Computed values

Q: What does r2SCAN + spin-orbit coupling give for PbCdF4 [P4/mmm]?
A: The spin splitting of the valence band is 0.00 meV, the valence-band linear Rashba/Dresselhaus spin-splitting coefficient is 0.00 eV Å, the conduction band spin-splitting energy is 0.00 meV and the CB spin-splitting coefficient α is 0.00 eV Å.

Q: What does r2SCAN + spin-orbit coupling give for Ba1 O3 Sn2 [Cmcm]?
A: The spin splitting of the valence band is 0.00 meV, the valence-band linear Rashba/Dresselhaus spin-splitting coefficient is 0.00 eV Å, the conduction band spin-splitting energy is 0.00 meV and the CB spin-splitting coefficient α is 0.00 eV Å.

Q: What does r2SCAN + spin-orbit coupling give for As2 Cs1 Li1 Si1 [Cmme]?
A: The spin splitting of the valence band is 0.00 meV, the valence-band linear Rashba/Dresselhaus spin-splitting coefficient is 0.00 eV Å, the conduction band spin-splitting energy is 0.00 meV and the CB spin-splitting coefficient α is 0.00 eV Å.

Q: What does r2SCAN + spin-orbit coupling give for Li2 S3 Sn2 [C2/m]?
A: The spin splitting of the valence band is 0.00 meV, the valence-band linear Rashba/Dresselhaus spin-splitting coefficient is 0.00 eV Å, the conduction band spin-splitting energy is 0.00 meV and the CB spin-splitting coefficient α is 0.00 eV Å.

Task: estimate the r2SCAN + spin-orbit coupling result for RbBe2AsH2 [Cmcm].
Answer: spin splitting of the valence band 0.00 meV, valence-band linear Rashba/Dresselhaus spin-splitting coefficient 0.00 eV Å, conduction band spin-splitting energy 0.00 meV and CB spin-splitting coefficient α 0.00 eV Å

Q: What does r2SCAN + spin-orbit coupling give for Ba1 F12 Nb2 [P1]?
A: The spin splitting of the valence band is 3 meV and the conduction band spin-splitting energy is 6 meV.

Task: estimate the r2SCAN + spin-orbit coupling result for I3 Rh1 Te6 [R-3c].
Answer: spin splitting of the valence band 0.00 meV, valence-band linear Rashba/Dresselhaus spin-splitting coefficient 0.00 eV Å, conduction band spin-splitting energy 0.00 meV and CB spin-splitting coefficient α 0.00 eV Å

Task: estimate the r2SCAN + spin-orbit coupling result for La3YS6 [R-3].
Answer: spin splitting of the valence band 0.00 meV, valence-band linear Rashba/Dresselhaus spin-splitting coefficient 0.00 eV Å, conduction band spin-splitting energy 0.00 meV and CB spin-splitting coefficient α 0.00 eV Å

Q: What does r2SCAN + spin-orbit coupling give for C9H14O2 [P21]?
A: The spin splitting of the valence band is 0.00 meV and the conduction band spin-splitting energy is 0.00 meV.

Task: estimate the r2SCAN + spin-orbit coupling result for Na1 Rb1 Te2 Zn1 [C2/c].
Answer: spin splitting of the valence band 0.00 meV, valence-band linear Rashba/Dresselhaus spin-splitting coefficient 0.00 eV Å, conduction band spin-splitting energy 0.00 meV and CB spin-splitting coefficient α 0.00 eV Å

Q: What does r2SCAN + spin-orbit coupling give for Ba1 Cu1 Se1 Te2 Y1 [Cmcm]?
A: The spin splitting of the valence band is 0.00 meV, the valence-band linear Rashba/Dresselhaus spin-splitting coefficient is 0.00 eV Å, the conduction band spin-splitting energy is 0.00 meV and the CB spin-splitting coefficient α is 0.00 eV Å.

Q: What does r2SCAN + spin-orbit coupling give for C14H8Se2 [P21/c]?
A: The spin splitting of the valence band is 0.00 meV, the valence-band linear Rashba/Dresselhaus spin-splitting coefficient is 0.00 eV Å, the conduction band spin-splitting energy is 0.00 meV and the CB spin-splitting coefficient α is 0.00 eV Å.

Task: estimate the r2SCAN + spin-orbit coupling result for CsZn2InCl8 [R-3].
Answer: spin splitting of the valence band 0.00 meV, valence-band linear Rashba/Dresselhaus spin-splitting coefficient 0.00 eV Å, conduction band spin-splitting energy 0.00 meV and CB spin-splitting coefficient α 0.00 eV Å

Q: What does r2SCAN + spin-orbit coupling give for Al1 As2 Cs2 Li1 [Ibam]?
A: The spin splitting of the valence band is 0.00 meV, the valence-band linear Rashba/Dresselhaus spin-splitting coefficient is 0.00 eV Å, the conduction band spin-splitting energy is 0.00 meV and the CB spin-splitting coefficient α is 0.00 eV Å.

Task: estimate the r2SCAN + spin-orbit coupling result for KLaO2 [R-3m].
Answer: spin splitting of the valence band 0.00 meV, valence-band linear Rashba/Dresselhaus spin-splitting coefficient 0.00 eV Å, conduction band spin-splitting energy 0.00 meV and CB spin-splitting coefficient α 0.00 eV Å

Task: estimate the r2SCAN + spin-orbit coupling result for Li2S (dilithium sulfide) [Pnma].
Answer: spin splitting of the valence band 0.00 meV, valence-band linear Rashba/Dresselhaus spin-splitting coefficient 0.00 eV Å, conduction band spin-splitting energy 0.00 meV and CB spin-splitting coefficient α 0.00 eV Å